Q: What does DFT (PBEsol) give for Hg4S2SeTe (space group Pmm2)?
A: The theoretical energy of the lowest unoccupied state relative to the highest occupied state is 0.000 eV.

Task: estimate the DFT (PBEsol) result for Ni substituting for Cr in NaCrSe2 (space group P-3m1) (1 in 9).
Answer: theoretical energy of the lowest unoccupied state relative to the highest occupied state 0.000 eV

Q: What does HSE06 hybrid DFT give for Mo substituting for Sr in tetragonal SrTiO3 (space group I4/mcm) (1 in 8)?
A: The theoretical energy of the lowest unoccupied state relative to the highest occupied state is 0.000 eV and the total spin moment ms of the cell is 4 μB.

Q: What does r2SCAN+rVV10 give for Ag substituting for Cu in H6Cu3ZnO6Cl2 (space group P-3m1) (1 in 6)?
A: The theoretical energy of the lowest unoccupied state relative to the highest occupied state is 0.533 eV.

Task: estimate the optB86b-vdW result for a neutral silicon-on-germanium antisite defect (Si_Ge) (site 1 of 7) in SnGe7Si4 (space group Pm) (supercell size: 24 atoms).
Answer: theoretical energy of the lowest unoccupied state relative to the highest occupied state 0.018 eV

Q: What does DFT-LDA give for a neutral gallium vacancy (V_Ga) (site 1 of 6) in InGa6As7 (space group R3m) (supercell size: 42 atoms) (remark: doubtful: the moment doesn't fit the electron count, so bands are partly filled on this k-mesh)?
A: The theoretical energy of the lowest unoccupied state relative to the highest occupied state is 0.000 eV.

Q: What does r2SCAN meta-GGA give for antimony substituting for phosphorus (Sb_P) in ZnFePO5 (space group P-1) (1 out of 4)?
A: The theoretical energy of the lowest unoccupied state relative to the highest occupied state is 1.258 eV.

Q: What does PBE0 give for FrMnO6At (space group P312) (remark: not the ground state)?
A: The theoretical energy of the lowest unoccupied state relative to the highest occupied state is 2.746 eV and the max. atomic spin moment ms is 2.717 μB.

Task: estimate the HSE06 hybrid DFT result for phosphorus substituting for selenium (P_Se) (site 5 of 5) in MgZn5SSe5 (space group Pm) (1 out of 10).
Answer: theoretical energy of the lowest unoccupied state relative to the highest occupied state 0.000 eV

Task: estimate the HSE06 hybrid DFT result for a neutral phosphorus vacancy (V_P) (site 3 of 4) in TaNb5As2P4 (space group P1) (supercell size: 48 atoms).
Answer: theoretical energy of the lowest unoccupied state relative to the highest occupied state 0.000 eV

Q: What does DFT-LDA give for a neutral Ag interstitial in Ca3Y3AgS8 (space group R-3m) (30-atom cell)?
A: The theoretical energy of the lowest unoccupied state relative to the highest occupied state is 0.000 eV.

Q: What does r2SCAN meta-GGA give for platinum substituting for nickel (Pt_Ni) in Rb2NiBr4Cl2 (space group I4/mmm) (1 out of 4)?
A: The theoretical energy of the lowest unoccupied state relative to the highest occupied state is 0.181 eV.

Q: What does r2SCAN+rVV10 give for a neutral zinc vacancy (V_Zn) in RbKZnGe (space group Amm2) (supercell size: 32 atoms)?
A: The theoretical energy of the lowest unoccupied state relative to the highest occupied state is 0.000 eV.

Task: estimate the mBEEF result for lead substituting for indium (Pb_In) (site 1 of 3) in In5GaSb6 (space group Pmm2) (1 out of 20).
Answer: theoretical energy of the lowest unoccupied state relative to the highest occupied state 0.000 eV

Q: What does HSE06 hybrid DFT give for arsenic substituting for tellurium (As_Te) (site 3 of 3) in Hg5SSeTe3 (space group Cm) (1 out of 9)?
A: The theoretical energy of the lowest unoccupied state relative to the highest occupied state is 0.000 eV.

Q: What does SOGGA give for chalcopyrite ZnSnAs2 (space group I-42d)?
A: The theoretical energy of the lowest unoccupied state relative to the highest occupied state is 0.000 eV.

Q: What does r2SCAN meta-GGA give for indium substituting for aluminum (In_Al) (next to 1 N) in Ga2AlNP2 (space group P3m1) (doped with 16.7% indium)?
A: The theoretical energy of the lowest unoccupied state relative to the highest occupied state is 0.000 eV.

Task: estimate the rev-vdW-DF2 result for indium substituting for magnesium (In_Mg) in pyrite-type MgO2 (doped with 25% indium).
Answer: theoretical energy of the lowest unoccupied state relative to the highest occupied state 1.127 eV

Q: What does r2SCAN+D3(BJ) give for a neutral hafnium vacancy (V_Hf) (site 2 of 2) in Hf3TiSe8 (space group P-3m1) (supercell size: 36 atoms)?
A: The theoretical energy of the lowest unoccupied state relative to the highest occupied state is 0.000 eV.

Task: estimate the HSE12 result for antimony substituting for lead (Sb_Pb) in MgPbSn2Te4 (space group P2/m) (1 out of 4).
Answer: theoretical energy of the lowest unoccupied state relative to the highest occupied state 0.000 eV and max. atomic spin moment ms 0.392 μB

Q: What does HSE06 hybrid DFT give for a neutral lead vacancy (V_Pb) (next to 4 S and 2 Se) in Pb3Sn2SSe4 (space group I4/mmm) (supercell size: 30 atoms)?
A: The theoretical energy of the lowest unoccupied state relative to the highest occupied state is 0.000 eV.

Q: What does DFT (PBEsol) give for Bi substituting for Se in Hf2N2Se (space group Immm) (1 in 5)?
A: The theoretical energy of the lowest unoccupied state relative to the highest occupied state is 0.107 eV.

Task: estimate the HSE06 hybrid DFT result for antimony substituting for sulfur (Sb_S) (site 3 of 3) in Ca6S5 (space group C2/m) (1 out of 15).
Answer: theoretical energy of the lowest unoccupied state relative to the highest occupied state 0.558 eV, total spin moment ms of the cell 1 μB and max. atomic spin moment ms 0.020 μB

Task: estimate the MS0 result for fluorine substituting for oxygen (F_O) in YAgPd6O8 (space group Pm-3) (1 out of 16).
Answer: theoretical energy of the lowest unoccupied state relative to the highest occupied state 0.000 eV

Task: estimate the BEEF-vdW result for gold substituting for cadmium (Au_Cd) (next to 1 S and 3 Se) in Cd5HgS2Se4 (space group P3) (1 out of 15) (remark: doubtful: the moment doesn't fit the electron count, so bands are partly filled on this k-mesh).
Answer: theoretical energy of the lowest unoccupied state relative to the highest occupied state 0.000 eV

Q: What does HSE06+D3(BJ) give for As substituting for Se (site 4 of 5) in Hf4S2Se5Te (space group Pm) (1 in 20)?
A: The theoretical energy of the lowest unoccupied state relative to the highest occupied state is 0.000 eV and the theoretical largest Eg near the Fermi energy is 0.359 eV.

Q: What does HSE06 hybrid DFT give for beryllium substituting for mercury (Be_Hg) in zinc-blende HgSe (1 out of 16)?
A: The theoretical energy of the lowest unoccupied state relative to the highest occupied state is 0.030 eV.

Task: estimate the HSE06 hybrid DFT result for lead substituting for titanium (Pb_Ti) in α2-Ti3Al (1 out of 18).
Answer: theoretical energy of the lowest unoccupied state relative to the highest occupied state 0.081 eV

Q: What does r2SCAN0 give for bismuth substituting for germanium (Bi_Ge) (site 2 of 3) in CaGeO3 wollastonite (space group P-1) (1 out of 6)?
A: The theoretical energy of the lowest unoccupied state relative to the highest occupied state is 3.429 eV, the total spin moment ms of the cell is 1 μB and the max. atomic spin moment ms is 0.576 μB.

Task: estimate the r2SCAN+rVV10 result for lead substituting for gallium (Pb_Ga) in In3GaN4 (space group P-4m2) (1 out of 8) (remark: doubtful: the moment doesn't fit the electron count, so bands are partly filled on this k-mesh).
Answer: theoretical energy of the lowest unoccupied state relative to the highest occupied state 0.000 eV

Q: What does DFT (PBEsol) give for ZnIn5As5Sb (space group C2) (small pair separation)?
A: The theoretical energy of the lowest unoccupied state relative to the highest occupied state is 0.000 eV.

Q: What does SOGGA give for TiSe3 (space group P21/m)?
A: The theoretical energy of the lowest unoccupied state relative to the highest occupied state is 0.000 eV.